[r2SCAN+rVV10] MgO (100) [Fm3̄m] covered by TaN (101̄0) [P6̄m2]: shortest distance across the interface = 2.06 Å, interface dipole Δ = 1.99 eV
[r2SCAN+rVV10 with HSE06 band edges] Cu₂O (110) [Pn3̄m] with a LiAlSi (110) [F4̄3m] overlayer: ΔE_v (film relative to the substrate) = 0.75 eV, ΔE_c (film relative to the substrate) = -0.74 eV
[r2SCAN+rVV10] AlInAs₂ (112) [P4̄m2] [zincblende (110)] covered by WN (101̄0) [P6̄m2] (remark: this method failed a lab check: work of separation): separation work = 0.68 J m⁻²
[DFT-r2SCAN] Gd on 6H-SiC(0001): specific interface energy γ_i = 0.95 J m⁻²
[r2SCAN+rVV10] NbTe₄ (111) [P4/mcc] covered by YRh₂ (111) [Fd3̄m]: separation work = 2.56 J m⁻², shortest distance across the interface = 2.57 Å, interfacial contact potential = -2.06 eV
[r2SCAN+rVV10] BaPdS₂ (110) [Cmcm] covered by Ta₄AlC₃ (0001) [P6₃/mmc] (remark: this method failed a lab check: work of separation): separation work = 2.74 J m⁻²
[DFT-r2SCAN] a-SiO₂/mostly crystalline HfO₂ interface with a 50/50 La/Pr mixed-oxide layer (remark: a learned potential made the glass): threshold voltage shift = -0.665 V, Δt (thickness added to the stack) = 2.898 Å, energy per cation with respect to the bulk crystalline oxide = -0.491 eV
[DFT-r2SCAN] TiH₂ on β-Ga₂O₃ (2̄01): specific interface energy γ_i = -2.29 J m⁻²
[r2SCAN+rVV10] Sn₂S₃ (001) [Pnma] covered by Ag₂F (101̄0) [P3̄m1]: shortest distance across the interface = 2.13 Å, interface dipole Δ = 0.21 eV
[r2SCAN+rVV10] PdSe (100) [P4₂/mbc] covered by TaAs₂ (201̄) [C2/m]: shortest distance across the interface = 2.37 Å, interface dipole Δ = -0.25 eV
[r2SCAN+rVV10] Mg₃Nb₆O₁₁ (011̄2) [P3̄m1] covered by TiAl (001) [P4/mmm]: shortest distance across the interface = 1.93 Å, interface dipole Δ = 1.62 eV
[HSE06 + SOC] In0.125Ga0.875P/AlAs0.1875P0.8125 on AlAs0.1875P0.8125(001): ΔE_c (second layer relative to the first layer) = -0.510 eV, ΔE_v (first layer relative to the second layer) = 0.485 eV, theoretical band gap of the first layer = 2.171 eV, theoretical band gap of the second layer = 2.146 eV
[DFT-r2SCAN] a-SiO₂/mostly crystalline HfO₂ interface with a 75/25 Li/Sc mixed-oxide layer (remark: a learned potential made the glass): threshold voltage shift = -0.676 V, Δt (thickness added to the stack) = 1.236 Å, energy per cation with respect to the bulk crystalline oxide = -0.465 eV
[DFT-r2SCAN] ScSi on Si (110), with interfacial Ca: specific interface energy γ_i = 0.51 J m⁻²
[DFT-r2SCAN] crystalline Sc on an a-HfSiO₄ substrate (remark: a learned potential made the glass): work function Φ of the detached electrode = 3.509 eV, work of separation with slabs frozen at the interface geometry = 3.023 J m⁻²
[HSE06 + SOC] Al₀.₈₇₅Ga₀.₁₂₅As₀.₀₆₂₅Sb₀.₉₃₇₅–Zn₀.₉₃₇₅Hg₀.₀₆₂₅Te heterointerface, pseudomorphic on GaSb(110): ΔE_v (first layer relative to the second layer) = 0.373 eV, theoretical band gap of the first layer = 1.441 eV, theoretical band gap of the second layer = 1.774 eV
[DFT-r2SCAN] TaNi₂ on ZnTe (110): specific interface energy γ_i = 1.19 J m⁻²
[DFT-r2SCAN] interface between a-Hf₀.₆Mg₀.₄O₁.₆ and ML MoTe₂ (remark: a learned potential made the glass; this method failed its lab check): insulator mass density ρ = 7.271 g/cm3, ε_inf (insulator) = 3.674
[r2SCAN+rVV10 with HSE06 band edges] GeSb₂Te₄ (0001) [R3̄m] with a Pr₂O₃ (0001) [P3̄m1] overlayer (remark: 4f levels left out): ΔE_v (film relative to the substrate) = -2.64 eV
[r2SCAN+rVV10] Ga(010) on ThO2(111) (fluorite structure): interfacial spacing d = 2.52 Å
[HSE06 + SOC] Si0.0625Ge0.9375/AlAs0.875Sb0.125 on Ge(110) (remark: this method failed a lab check: barrier for electrons): ΔE_c (second layer relative to the first layer) = -0.050 eV
[r2SCAN with HSE06 band edges] Nb₃Sn on ZnTe (001) (remark: this method failed its lab check): n-SBH = 0.94 eV, p-SBH = 1.01 eV
[r2SCAN with HSE06 band edges] Fe₃Mo on an a-Al₂O₃ substrate (remark: a learned potential made the glass; doubtful): p-SBH = 4.116 eV
[r2SCAN+rVV10] Pca21 ZrO2(110) on Pm-3m Sr3BiN(110): separation work = 1.33 J m⁻², shortest distance across the interface = 2.47 Å, interface dipole Δ = 0.54 eV